DFT results

r²SCAN+D3(BJ)-ATM run on YGaSnSi [P4/mmm], +2% biaxial strain in the (110) plane finished: volume = 21.4 Å³/atom
DFT (LDA) run on Ca2Ru3O8 [C2/m, monoclinic] finished: net magnetic moment = 0.07 μB/atom